| Compound | Symmetry | Method | E_form [eV per atom] |
|---|---|---|---|
| Y2Sc3N5 | C2/m, #12 | hybrid DFT (HSE06) | -1.93 |